Calculated properties

When CsLuCdBr6 (P312) is calculated with DFT-HSE06, the crystallographic density Dx is 4.046 g/cc, the mean NN distance is 2.868 Å, the a-axis lattice constant is 7.226 Å, the lattice parameter c is 8.165 Å and the average nearest-neighbor distance at the 6-coordinate Lu site is 2.763 Å.